## Sb2SSe2 in R3m, #160, nanosheet, 1L nanosheet
PBEsol+D3 results
remark: doubtful
ionization potential (IP): 6.04 eV

## ordered InP0.25As0.75(010) slab in Cm, #8, 10.7-Å-thick slab
HSE06 results
ionization potential (IP): 5.34 eV

## InMnVF6(11-20) slab in P312, #149, 5.5-Å-thick slab
r2SCAN results
ionization potential (IP): 5.19 eV

## AsP in R-3m, #166, nanosheet, 1L nanosheet
rVV10 results
remark: doubtful
ionization potential (IP): 5.67 eV

## RbAuSe(100) slab in Cmcm, #63, 13.5-Å-thick slab
PBEsol results
ionization potential (IP): 4.41 eV

## Sr2AsCl in R-3m, (11-20) surface, 6.7 Å film
PBEsol results
ionization potential (IP): 3.37 eV

## hexagonal Gd2O3(11-20) slab in P-3m1, #164, 5.6-Å-thick slab
PBEsol results
ionization potential (IP): 3.49 eV

## SrAu2SiSe4(010) slab in I222, #23, 19.3-Å-thick slab
WC results
ionization potential (IP): 5.38 eV

## ordered W0.4Mo0.6S1.8Se0.2 in Cm, #8, nanosheet, 2L
r2SCAN+D3(BJ) results
remark: doubtful
ionization potential (IP): 5.38 eV

## AlBN2(010) slab in Pc, #7, 11.3-Å-thick slab
PBEsol results
ionization potential (IP): 5.03 eV

## CdZn2S2Te(11-20) slab in P3m1, #156, 10.2-Å-thick slab
r2SCAN results
ionization potential (IP): 5.59 eV

## Li2CaAg2P2(11-20) slab in R-3m, #166, 10.6-Å-thick slab
PBEsol results
ionization potential (IP): 4.21 eV

## CuV2F12 in P-1, #2, nanosheet, 1L nanosheet
rVV10 results
ionization potential (IP): 8.28 eV

## ordered In0.6Ga0.4As0.4Sb0.6(11-20) slab in R3m, #160, 4.4-Å-thick slab
SOGGA results
ionization potential (IP): 4.91 eV

## K2AgAuS2(010) slab in C2/m, #12, 9.5-Å-thick slab
HSE06 results
ionization potential (IP): 5.03 eV

## InS, nanosheet
HSE12s results
ionization potential (IP): 6.87 eV

## HfSnPtSe6, lead-for-tin substitution in a sheet, on 1 of 4 sublattice sites
HSE06 results
ionization potential (IP): 6.28 eV

## Rb2TiCl4Br2(100) slab in I4/mmm, #139, 14.3-Å-thick slab
r2SCAN results
ionization potential (IP): 7.03 eV

## MgZrO3(0001) slab in R-3, #148, 9.4-Å-thick slab
r2SCAN results
ionization potential (IP): 5.85 eV

## ordered LiBa0.5Ca0.5P(11-20) slab in P-3m1, #164, 4.4-Å-thick slab
PBEsol results
ionization potential (IP): 2.99 eV

## MgAg2GeS4(100) slab in I-4, #82, 8.5-Å-thick slab
HSE06 results
ionization potential (IP): 6.70 eV

## Cs2K2HgSb2(11-20) slab in R-3m, #166, 9.1-Å-thick slab
LDA results
ionization potential (IP): 2.38 eV

## K2SrCd2O4(010) slab in C2/m, #12, 3.7-Å-thick slab
PBEsol results
ionization potential (IP): 3.30 eV

## B4PAs2Sb in R3m, (11-20) surface, 3.4 Å film
PBEsol results
ionization potential (IP): 5.36 eV

## Ag2SO3 in P21/c, (001) surface, 4.7 Å film
r2SCAN results
ionization potential (IP): 6.09 eV

## Ga2Al2NP3(010) slab in Cm, #8, 9.1-Å-thick slab
HISS results
ionization potential (IP): 6.12 eV

## KTlSe2(100) slab in I4/mcm, #140, 12.0-Å-thick slab
LDA results
ionization potential (IP): 5.79 eV

## YInI6, neutral iodine vacancy in a sheet, 32 atoms per supercell
HSE06 results
ionization potential (IP): 5.47 eV

## As2O3, germanium-for-arsenic substitution (site 2 of 2) in a sheet, on 1 of 8 sublattice sites
r2SCAN+D3(BJ) results
remark: doubtful
ionization potential (IP): 6.06 eV

## MgY2F8(110) slab in C2/m, #12, 11.0-Å-thick slab
r2SCAN+D3(BJ)+SOC results
ionization potential (IP): 8.38 eV

## Zr2N2O in I4/mmm, (101) surface, 7.5 Å film
HISS results
ionization potential (IP): 5.96 eV

## Ag2CdSiS3Se(010) slab in Cm, #8, 7.8-Å-thick slab
r2SCAN+rVV10 results
ionization potential (IP): 6.24 eV